DFT results

* clean Ir(111) surface, surface Ir atom (bonded to 9 Ir, and to O of the adsorbate; 0.1 Å above the adsorbate-free surface's top heavy atom; one of 2 alike) beside intact adsorbed OH, coverage 0.98 per nm²: r²SCAN ΔSCF on r²SCAN+rVV10 geometries Ir 4f7/2 binding energy (referenced to the Fermi level, calibrated to one measured line) 60.62 eV, E<sub>B</sub>(Ir 4f7/2) − E<sub>B</sub>(substrate Ir 4f7/2) -0.19 eV, Ir 4f7/2 initial-state shift vs. the substrate line -0.20 eV, final-state relaxation term in BE(Ir 4f7/2) − BE(substrate Ir 4f7/2) 0.01 eV